Simulation summary

When PdSiF6 [R-3] is calculated with r2SCAN shifted to the HSE06 gap, the absorption threshold for vertical transitions at α = 1 μm⁻¹ is 4.57 eV, the computed onset energy in excess of the band gap Eg is 0.21 eV, the absorption threshold for vertical transitions at α = 10 μm⁻¹ is 4.72 eV, the direct-transition absorption coefficient α(589 nm) is 0.00 per μm and the maximum theoretical PV efficiency for a 0.5-micrometer-thick absorber (direct absorption only) is 0.0 %.
We ran r2SCAN+rVV10 shifted to the HSE06 gap on Au₂SrF₁₂ [No. 115] and found that its absorption threshold for vertical transitions at α = 1 μm⁻¹ is 4.06 eV, its computed onset energy in excess of the band gap Eg is 0.16 eV, its absorption threshold for vertical transitions at α = 10 μm⁻¹ is 4.33 eV, its direct-transition absorption coefficient α(589 nm) is 0.00 per μm and its maximum theoretical PV efficiency for a 0.5-micrometer-thick absorber (direct absorption only) is 0.0 %.